When a 4-layer stack of WSe2 in AbA CaC BcB CbC stacking (sites lettered from the bottom, anions in capitals) is calculated with rev-vdW-DF2 with spin-orbit coupling (remark: not checked against measurements), the VBM at K relative to the vacuum level above is -4.979 eV, the layer-projected weight of the valence band maximum (VBM) on layer 1 from the bottom is 99 %, the layer-projected weight of the valence band maximum (VBM) on layer 2 from the bottom is 1 %, the layer-projected weight of the valence band maximum (VBM) on layer 3 from the bottom is 0.00 %, the layer-projected weight of the valence band maximum (VBM) on layer 4 from the bottom is 0.00 % and the CBM energy at 0.56 of the distance from Γ to K, referenced to the top-surface vacuum level is -4.065 eV.
When an 8-monolayer-thick WS2 film with AbA BcB CaC AbA BcB CaC AbA BcB stacking order (sites lettered from the bottom, anions in capitals) is calculated with optB86b-vdW (remark: not checked against measurements), the E_v vs. top-surface vacuum level is -5.417 eV and the E_CBM w.r.t. the vacuum above the top surface is -4.523 eV.
We ran LDA on a 4-layer stack of H-MoTe2 in AbA CaC AcA CbC stacking (sites lettered from the bottom, anions in capitals) (remark: not checked against measurements) and found that its E_v vs. top-surface vacuum level is -5.046 eV and its E_CBM w.r.t. the vacuum above the top surface is -4.273 eV.
When a stack of MoS2, WS2 and WS2 (bottom to top) in AbA BaB AcA stacking (sites lettered from the bottom, anions in capitals, strained to a common lattice) is calculated with r2SCAN+rVV10 (remark: not checked against measurements), the valence-band maximum (VBM) at Γ vs. vacuum above the slab is -5.466 eV, the layer-projected weight of the valence band maximum (VBM) on layer 1 from the bottom is 12 %, the layer-projected weight of the valence band maximum (VBM) on layer 2 from the bottom is 57 %, the layer-projected weight of the valence band maximum (VBM) on layer 3 from the bottom is 31 %, the conduction band minimum at K relative to the top vacuum level is -4.413 eV and the CBM weight on layer 1 from the bottom is 100 %.